1. tetragonal TaRhIr2 (#123), 193Ir Mössbauer spectrum: r2SCAN meta-GGA quadrupole splitting ΔE_Q of Ir 0.73 mm/s, main component V_zz of the EFG tensor at Ir 4.47 ×10²¹ V/m², electric field gradient asymmetry η at the iridium nucleus 0.63
2. monoclinic Zr2Au (#12), 197Au Mössbauer spectrum: r2SCAN meta-GGA quadrupole splitting ΔE_Q of Au -2.26 mm/s, main component V_zz of the EFG tensor at Au -19.8 ×10²¹ V/m², electric field gradient asymmetry η at the gold nucleus 0.70
3. orthorhombic CaLaIrGa (#38), 193Ir Mössbauer spectrum: r2SCAN meta-GGA quadrupole splitting ΔE_Q of Ir -4.67 mm/s, main component V_zz of the EFG tensor at Ir -28.4 ×10²¹ V/m², electric field gradient asymmetry η at the iridium nucleus 0.65
4. Ti3Ir2Au3 (P-62m), 193Ir Mössbauer spectrum: r2SCAN meta-GGA quadrupole splitting ΔE_Q of Ir 0.60 mm/s, main component V_zz of the EFG tensor at Ir 3.91 ×10²¹ V/m², electric field gradient asymmetry η at the iridium nucleus 0.00